First-principles data

- tetragonal WAl8 (I4/mmm), +1% biaxial strain in the (001) plane: MN12-L D(E) averaged from about 0.2 eV below to about 0.2 eV above EF 0.457 states/eV per atom
- monoclinic Ag7Al3 (C2/m): LDA (remark: doubtful: the k-mesh, or the interpolation on it, may be too coarse) D(E) averaged from about 0.2 eV below to about 0.2 eV above EF 0.239 states/eV per atom
- tetragonal Hf2VSi2 (P4/mbm): LDA D(E) averaged from about 0.2 eV below to about 0.2 eV above EF 0.500 states/eV per atom
- hexagonal Hf4C2AsSe (P-6m2): TPSS D(E) averaged from about 0.2 eV below to about 0.2 eV above EF 0.322 states/eV per atom
- cubic ZrRuOsAl (F-43m), on the lattice of ZrRuFeAl: LDA D(E) averaged from about 0.2 eV below to about 0.2 eV above EF 0.715 states/eV per atom, mean carrier speed at the Fermi energy 4.221 10⁵ m/s
- monoclinic PtV2S6 (C2/m): HSE06+D3(BJ) D(E) averaged from about 0.2 eV below to about 0.2 eV above EF 0.131 states/eV per atom
- tetragonal CeAsSb (P4/nmm): PBEsol (remark: doubtful) D(E) averaged from about 0.2 eV below to about 0.2 eV above EF 0.808 states/eV per atom
- Ti3Mo4 (I4/mmm), at 2.5 GPa: vdW-DF2 D(E) averaged from about 0.2 eV below to about 0.2 eV above EF 1.175 states/eV per atom
- tetragonal FeRhPt (I4mm), +2.4% shear strain between [001] and [100]: MS-B86bl (remark: not the ground state) D(E) averaged from about 0.2 eV below to about 0.2 eV above EF 1.217 states/eV per atom, mean carrier speed at the Fermi energy 3.433 10⁵ m/s, degree of spin polarisation around EF 14.03 %, maximum local spin moment 3.063 μ_B, E_strain 2.803 meV atom⁻¹, shear stress σs 2.825 GPa
- orthorhombic HfNb2P (Cmcm), at 20 GPa: LAK D(E) averaged from about 0.2 eV below to about 0.2 eV above EF 0.387 states/eV per atom
- SrY4Se5 (R-3m), +0.75% shear strain between [0001] and [1-100]: PBEsol D(E) averaged from about 0.2 eV below to about 0.2 eV above EF 0.387 states/eV per atom, E_strain 0.272 meV atom⁻¹, shear stress σs 0.479 GPa
- orthorhombic HfZr2PtAu2Al3 (Amm2): PBEsol D(E) averaged from about 0.2 eV below to about 0.2 eV above EF 0.374 states/eV per atom
- monoclinic Ta5Ru (C2/m): BEEF-vdW D(E) averaged from about 0.2 eV below to about 0.2 eV above EF 0.710 states/eV per atom
- monoclinic AlAsS2 (P2/c): SCAN D(E) averaged from about 0.2 eV below to about 0.2 eV above EF 0.156 states/eV per atom
- cubic Cs2AuRhCl6 (Fm-3m): PBEsol D(E) averaged from about 0.2 eV below to about 0.2 eV above EF 0.817 states/eV per atom
- cubic KAc2OsSe6 (Fm-3m): TPSS D(E) averaged from about 0.2 eV below to about 0.2 eV above EF 0.712 states/eV per atom, degree of spin polarisation around EF -13.52 %, maximum local spin moment 1.543 μ_B
- hexagonal ZrO (P-62m): BLYP D(E) averaged from about 0.2 eV below to about 0.2 eV above EF 0.062 states/eV per atom
- orthorhombic TiAlMo5 (Fmm2), at 1.5 GPa: HSE06 D(E) averaged from about 0.2 eV below to about 0.2 eV above EF 0.527 states/eV per atom
- tetragonal CaIrFeGe2 (I-4m2): r2SCAN D(E) averaged from about 0.2 eV below to about 0.2 eV above EF 0.541 states/eV per atom, degree of spin polarisation around EF -12.59 %, maximum local spin moment 2.753 μ_B
- orthorhombic Ca2MgCo2 (Immm): HSE06 (remark: doubtful: the run may have ended in a false, metastable or unconverged electronic or spin state) D(E) averaged from about 0.2 eV below to about 0.2 eV above EF 0.478 states/eV per atom, degree of spin polarisation around EF -18.76 %, Voigt–Reuss–Hill shear modulus 9.19 GPa, isotropic Young's modulus in the Voigt–Reuss–Hill (VRH) scheme 25.26 GPa, maximum local spin moment 1.977 μ_B
- La2RhPdB2N2 (P-4m2): HSE12 D(E) averaged from about 0.2 eV below to about 0.2 eV above EF 0.201 states/eV per atom, Voigt–Reuss–Hill shear modulus 80.10 GPa, isotropic Young's modulus in the Voigt–Reuss–Hill (VRH) scheme 207.0 GPa, C11 241.6 GPa, C12 119.4 GPa, C13 117.7 GPa
- BaMg2AgSi (I4mm): PBEsol (remark: doubtful: the average over energy may be far from the value at the Fermi level itself, and can even change the other way) D(E) averaged from about 0.2 eV below to about 0.2 eV above EF 0.439 states/eV per atom
- SrCaPt4Sb4 (P4mm), +4.5% biaxial strain in the (001) plane, other dimensions held: r2SCAN (remark: doubtful) D(E) averaged from about 0.2 eV below to about 0.2 eV above EF 0.509 states/eV per atom, E_strain 51.08 meV atom⁻¹
- Sc5InTe4 (I4/m), at 0.5 GPa: BEEF-vdW D(E) averaged from about 0.2 eV below to about 0.2 eV above EF 0.549 states/eV per atom
- tetragonal TiCo3 (I4/mmm): TM D(E) averaged from about 0.2 eV below to about 0.2 eV above EF 1.127 states/eV per atom, mean carrier speed at the Fermi energy 2.286 10⁵ m/s, degree of spin polarisation around EF -68.99 %, maximum local spin moment 1.289 μ_B
- hexagonal Mo4AuGeC2 (P-6m2): r2SCAN+SOC D(E) averaged from about 0.2 eV below to about 0.2 eV above EF 0.541 states/eV per atom
- tetragonal LaNiAs2 (P4/nmm): SCAN+rVV10 D(E) averaged from about 0.2 eV below to about 0.2 eV above EF 0.697 states/eV per atom
- monoclinic ZrSeTe (C2/m): HSE06 D(E) averaged from about 0.2 eV below to about 0.2 eV above EF 0.076 states/eV per atom
- tetragonal RhPd (I41/amd): r2SCAN D(E) averaged from about 0.2 eV below to about 0.2 eV above EF 1.659 states/eV per atom, mean carrier speed at the Fermi energy 3.062 10⁵ m/s
- trigonal IrAgCu2Al4 (P3m1), -1.6% uniaxial strain along [0001]: optB88-vdW D(E) averaged from about 0.2 eV below to about 0.2 eV above EF 0.232 states/eV per atom
- tetragonal TaFeNi2 (P4/mmm): HSE06 (remark: doubtful: the cell isn't fully relaxed) D(E) averaged from about 0.2 eV below to about 0.2 eV above EF 0.291 states/eV per atom, degree of spin polarisation around EF -79.73 %, C11 49.30 GPa, C12 -26.40 GPa, C13 291.5 GPa, C33 216.5 GPa
- monoclinic Cu2Pb2PBi3 (C2): WC D(E) averaged from about 0.2 eV below to about 0.2 eV above EF 0.288 states/eV per atom